Computed values

Task: estimate the TASK result for a (001) slab of Pd2AuCu2 in #12 (4.3 Å film).
Answer: electronic DOS in a window of about ±0.2 eV centered on the Fermi energy 0.448 states/eV per atom

Q: What does r2SCAN give for a neutral Ni vacancy in a sheet of IrNi3Se8 (36-atom cell)?
A: The electron work function is 5.3 eV.

Q: What does r2SCAN give for the (010) surface of Pd2PtGe2 in Cmc21 (13.6 Å film)?
A: The theoretical VBM–CBM gap is 0.0 eV.

Q: What does PBEsol give for a neutral Te vacancy (site 2 of 4) in a sheet of Sb6SeTe8 (30-atom cell) (remark: doubtful)?
A: The VBM depth below vacuum is 4.7 eV.

Task: estimate the r²SCAN+D4 result for Se substituting for S (next to 1 Sb) in a sheet of SbS2 (1 in 20).
Answer: VBM depth below vacuum 5.0 eV

Q: What does r2SCAN give for In substituting for Zn in Au2ZnAt4 in #111 (1 in 4)?
A: The length of lattice vector a is 6.608 Å, the lattice parameter c is 6.220 Å, the average of the 4 shortest interatomic distances from the doping site is 3.094 Å and the relative change in mean atomic volume is 1.828 %.

Task: estimate the r2SCAN result for a (10-10) film of Ti3Ni3GeSi2 (about 10 Å thick (on the ordered crystal's own axes), with Sn for the outermost Si).
Answer: electronic DOS in a window of about ±0.2 eV centered on the Fermi energy 0.854 states/eV per atom

Task: estimate the LDA result for a neutral Br vacancy in a sheet of LuH2Br (32-atom cell) (remark: doubtful: the moment doesn't fit the electron count, so bands are partly filled on this k-mesh).
Answer: net μ_spin per cell 0.818 μ_B and maximum local spin moment 0.099 μ_B

Task: estimate the EAM (force field) result for NiCuAl4 in #164 (remark: doubtful: it relaxed to a cell whose proportions differ from the given one's by over 8%; without LO-TO splitting).
Answer: highest Γ-point phonon frequency 299 cm⁻¹

Q: What does PBEsol give for LaGaAl3 in I4mm?
A: The compression modulus is 77 GPa.

Task: estimate the PBEsol result for a neutral Cd vacancy (site 4 of 5) in Cd5HgS4Se2 in #156 (36-atom cell, from the pure elements).
Answer: energy of formation 3.9 eV

Q: What does vdW-DF2 give for NaMg2AlS4 in I-42m?
A: The m_e* is 0.27 m_e.